Computed values

compound; symmetry; theory; result
FeCoSr4O8; Cmmm; r2SCAN+U; K0 121 GPa
MgV3O13P3; P21; r2SCAN+U shifted to the HSE06 gap; "RI (long-wavelength limit) 1.80; high-frequency dielectric constant 3.23; n(589 nm) 1.90; birefringence Δn at long wavelengths 0.091; 589 nm birefringence 0.190; energy at which direct absorption first reaches 1 per micrometre 2.34 eV"